Within r2SCAN+SOC, S1 Sb2 Sr4 in I4/mmm is found to have a mean electron mass of 0.31 electron masses. Within SG4, O2 Pb4 Se1 Te1 in Amm2 is found to have a mean electron mass of 0.40 electron masses. Cs1 Na2 Sb1 Se4 in I-42m (+0.8% uniaxial strain parallel to [100]) was studied in PBEsol, where its mean electron mass equals 0.72 electron masses. S3 Se7 Sn2 Zr3 in P3m1 was studied in rev-vdW-DF2, where its mean electron mass equals 0.44 electron masses. Within r2SCAN, O8 Ti1 Zn6 in Fm-3m is found to have a mean electron mass of 0.27 electron masses. GeSe2 in I-42d was studied in LDA (remark: doubtful: it relaxed to a cell whose proportions differ from the given one's by over 8%), where its mean electron mass equals 0.44 electron masses. Mg1 O3 Sn2 in Pmn2<sub>1</sub> (-1% isotropic strain within the (001) plane) was studied in HSE06, where its mean electron mass equals 0.44 electron masses. Ag1 Al1 Si1 Te4 in I-4 (+1.6% uniaxial strain parallel to [001]) was studied in r2SCAN, where its mean electron mass equals 0.50 electron masses. Within PBEsol, vacancy-ordered double perovskite cesium hexachloroplatinate in Fm-3m (+1.6% axial strain along [110] at fixed cross-section) (remark: doubtful) is found to have a mean electron mass of 0.85 electron masses. Within PBEsol, La2 Mo1 O6 in I-42m (at 6 GPa) (remark: doubtful) is found to have a mean electron mass of 1.15 electron masses. Within PBEsol, Cd3 Pb1 S4 in Cc is found to have a mean electron mass of 0.37 electron masses. Within MS-PBEl, Al8 C2 O1 S7 in Cm (biaxially strained by +1.5% in the (010) plane, cell otherwise fixed) is found to have a mean electron mass of 0.34 electron masses. Within r2SCAN, Al2 B1 Ga1 N4 in P2/m is found to have a mean electron mass of 0.42 electron masses. Within mTASK, potassium niobate in Amm2 is found to have a mean electron mass of 0.57 electron masses. Within r2SCAN+D3(BJ), C<sub>3</sub>H<sub>9</sub>ClSi in P2<sub>1</sub>/m (at 8 GPa) is found to have a mean electron mass of 1.18 electron masses. As1 Bi1 Li6 in P-6m2 was studied in WC (remark: doubtful: the gap is so narrow that the bands may be inverted), where its mean electron mass equals 0.28 electron masses.